DFT results

indium sulfide (In$_{2}$S$_{3}$) (No. 141) | r2SCANh | formation energy -0.8 eV per atom; vs experimental value: formation enthalpy = -82.8 kcal/mol (Knudsen mass spectrometry)
Mg2TiS4 (Cmmm) | r2SCAN | magnetic moment 0.0 μB per atom